DFT results

When Mo$_3$RuSc$_{17}$O$_{36}$ (P1, no. 1) is calculated with r²SCAN, the E$_{form}$ is -3.35 eV per atom.

We ran r2SCANh on Cu12NbO4(PO4)3 (P3m1) and found that its E$_{form}$ is -1.32 eV per atom.